atomic oxygen on the Zr(0001) surface following a 1000 L O₂ exposure at 300 K | kinetic Monte Carlo on PET-MAD (a learned potential) | oxygen coverage: 0.91 ML
atomic oxygen on the W(110) surface following a 2 L O₂ exposure at 450 K | kinetic Monte Carlo on BEEF-vdW (Quantum ESPRESSO) | oxygen coverage: 0.32 ML